Computed values

rhombohedral Co$_3$AlO$_6$ (R3), element: O, hole: whole by r2SCAN, with a whole hole -> O K-edge E$_0$ (first inflection, FCH) 530.6 eV, full-core-hole first-peak position in O 1s XAS 531.04 eV, absorption cross-section at the first O K-edge peak with a full core hole 1.300 Mb, position of the most intense feature in the oxygen K-edge spectrum calculated with a full 1s hole 531.0 eV
tetragonal CuGa$_2$AsTe$_2$ (I-4m2) by DFT (r2SCAN) -> formation energy from the elements -0.36 eV atom⁻¹
Ti4O7 (P-1) by r2SCAN+DMFT at 600 K with no U on the anions, paramagnetic, from the conductivity under 0.5 eV -> DMFT plasma frequency from the optical conductivity below 0.5 eV 2.01 eV
triclinic Hg$_2$Mo$_2$O$_7$ (P-1) by DFT (r2SCAN) -> K$_0$ 45 GPa